Simulation summary

We ran PBE0-D3(BJ)//ωB97X-D3(BJ) on the gas-phase dissociation SiF3(OSiMe3) → SiF3 + OSiMe3 (remark: not checked against measurements) and found that its bond dissociation energy at 0 K is 6.01 eV.
We ran ωB97M-V//ωB97X-D3(BJ) on the gas-phase dissociation Ga(iPr) → Ga + iPr (remark: not checked against measurements) and found that its bond dissociation energy at 0 K is 2.21 eV.
When the gas-phase dissociation TiCl(OMe) → TiCl + OCH3 is calculated with ωB97M-V//ωB97X-D3(BJ) (remark: not checked against measurements; unsure, as CCSD(T) disagrees), the bond dissociation energy at 0 K is 4.74 eV.
We ran B2GP-PLYP-D3(BJ)//ωB97X-D3(BJ) on the gas-phase dissociation Zn(tBu)2 → Zn(tBu) + tBu (remark: not checked against measurements) and found that its bond dissociation energy at 0 K is 2.36 eV.
When the reaction CHF2Cl(g) → CHFCl(g) + F(g) is calculated with PBE0-D3(BJ)//ωB97X-D3(BJ) (remark: not checked against measurements), the bond dissociation energy at 0 K is 4.90 eV.
When the gas-phase dissociation ZnEtI → ZnEt + I is calculated with ωB97M-V//ωB97X-D3(BJ) (remark: not checked against measurements), the bond dissociation energy at 0 K is 3.38 eV.
When the reaction TeF5(g) → TeF4(g) + F(g) is calculated with CCSD(T)//ωB97X-D3(BJ) (remark: not checked against measurements), the bond dissociation energy at 0 K is 1.72 eV.
When the gas-phase dissociation PO2Cl → PO2 + Cl is calculated with B2GP-PLYP-D3(BJ)//ωB97X-D3(BJ) (remark: not checked against measurements), the bond dissociation energy at 0 K is 3.36 eV.
We ran B2GP-PLYP-D3(BJ)//ωB97X-D3(BJ) on the gas-phase dissociation Hf(NMe2)2(OH) → Hf(NMe2)(OH) + NMe2 (remark: not checked against measurements) and found that its bond dissociation energy at 0 K is 3.77 eV.
We ran r2SCAN-D4//ωB97X-D3(BJ) on the reaction WSF3(g) → WF3(g) + S(g) (remark: not checked against measurements; a ground state's spin is unsure) and found that its bond dissociation energy at 0 K is 5.27 eV.
When the gas-phase dissociation TiCl(NH2)3 → Ti(NH2)3 + Cl is calculated with ωB97M-V//ωB97X-D3(BJ) (remark: not checked against measurements), the bond dissociation energy at 0 K is 4.38 eV.
When the gas-phase dissociation CH2=CHCN → C2H3 + CN (parent molecule: acrylonitrile) is calculated with r2SCAN-D4//ωB97X-D3(BJ) (remark: not checked against measurements), the bond dissociation energy at 0 K is 5.50 eV.
We ran PBE0-D3(BJ)//ωB97X-D3(BJ) on the gas-phase dissociation GaH2(OEt) → GaH2 + OEt (remark: not checked against measurements; a structure keeps a stray imaginary mode) and found that its bond dissociation energy at 0 K is 3.78 eV.
When the reaction IrO(g) → Ir(g) + O(g) is calculated with B2GP-PLYP-D3(BJ)//ωB97X-D3(BJ) (remark: not checked against measurements; includes a large, rough spin-orbit shift; a ground state's spin is unsure), the bond dissociation energy at 0 K is 4.80 eV.
We ran PBE0-D3(BJ)//ωB97X-D3(BJ) on the reaction AlFBr(g) → AlF(g) + Br(g) (remark: not checked against measurements) and found that its bond dissociation energy at 0 K is 2.36 eV.
We ran PBE0-D3(BJ)//ωB97X-D3(BJ) on the reaction CoH(g) → Co(g) + H(g) (remark: not checked against measurements; the double hybrid and the other functionals disagree) and found that its bond dissociation energy at 0 K is 2.50 eV.
We ran ωB97M-V//ωB97X-D3(BJ) on the gas-phase dissociation Hf(CF3)(OMe)3 → Hf(CF3)(OMe)2 + OCH3 (remark: not checked against measurements) and found that its bond dissociation energy at 0 K is 5.44 eV.
We ran r2SCAN-D4//ωB97X-D3(BJ) on the reaction C2F3Br(g) → CFBrCF(g) + F(g) (parent molecule: bromotrifluoroethylene) (remark: not checked against measurements) and found that its bond dissociation energy at 0 K is 5.26 eV.
We ran r2SCAN-D4//ωB97X-D3(BJ) on the gas-phase dissociation Al(NMe3) → Al + NMe3 (remark: not checked against measurements) and found that its bond dissociation energy at 0 K is 0.70 eV.
We ran B2GP-PLYP-D3(BJ)//ωB97X-D3(BJ) on the reaction OsO2Cl(g) → OsO2(g) + Cl(g) (remark: not checked against measurements) and found that its bond dissociation energy at 0 K is 4.19 eV.
When the loss of CO from Fe(CO)3(N2) to give Fe(CO)2(N2) in the gas phase is calculated with ωB97M-V//ωB97X-D3(BJ) (remark: not checked against measurements; a ground state's spin is unsure), the bond dissociation energy at 0 K is 1.27 eV.
When the gas-phase dissociation BHF2 → BHF + F is calculated with B2GP-PLYP-D3(BJ)//ωB97X-D3(BJ) (remark: not checked against measurements), the bond dissociation energy at 0 K is 7.35 eV.
We ran CCSD(T)//ωB97X-D3(BJ) on the gas-phase dissociation Ru(NMe2) → Ru + NMe2 (remark: not checked against measurements; an atom's spin-orbit lowering may be too small) and found that its bond dissociation energy at 0 K is 2.30 eV.
We ran B2GP-PLYP-D3(BJ)//ωB97X-D3(BJ) on the gas-phase dissociation AsMe2(SMe) → AsMe(SMe) + CH3 (remark: not checked against measurements) and found that its bond dissociation energy at 0 K is 2.50 eV.
When the gas-phase dissociation Ir(thd)(CO) → Ir(thd) + CO (thd: 2,2,6,6-tetramethyl-3,5-heptanedionato) is calculated with r2SCAN-D4//ωB97X-D3(BJ) (remark: not checked against measurements), the bond dissociation energy at 0 K is 3.45 eV.
When the loss of PH3 from TaF5(PH3) to give TaF5 in the gas phase is calculated with r2SCAN-D4//ωB97X-D3(BJ) (remark: not checked against measurements), the bond dissociation energy at 0 K is 0.56 eV.
When the gas-phase dissociation ZrCl3(dmp) → ZrCl3 + dmp (dmp: 3-dimethylaminopropyl) is calculated with r2SCAN-D4//ωB97X-D3(BJ) (remark: not checked against measurements), the bond dissociation energy at 0 K is 3.51 eV.
When the reaction NbO(NH2)(g) → Nb(NH2)(g) + O(g) is calculated with ωB97M-V//ωB97X-D3(BJ) (remark: not checked against measurements), the bond dissociation energy at 0 K is 7.21 eV.
When the gas-phase dissociation SeEtCl → SeCl + C2H5 is calculated with B2GP-PLYP-D3(BJ)//ωB97X-D3(BJ) (remark: not checked against measurements), the bond dissociation energy at 0 K is 2.55 eV.
We ran B2GP-PLYP-D3(BJ)//ωB97X-D3(BJ) on the gas-phase dissociation RuO2Br → RuO2 + Br (remark: not checked against measurements) and found that its bond dissociation energy at 0 K is 2.98 eV.
We ran CCSD(T)//ωB97X-D3(BJ) on the reaction SnH(g) → Sn(g) + H(g) (remark: not checked against measurements; an atom's spin-orbit lowering may be too small) and found that its bond dissociation energy at 0 K is 2.52 eV.
We ran r2SCAN-D4//ωB97X-D3(BJ) on the loss of CO from FeH(CO)4 to give FeH(CO)3 in the gas phase (remark: not checked against measurements) and found that its bond dissociation energy at 0 K is 1.67 eV.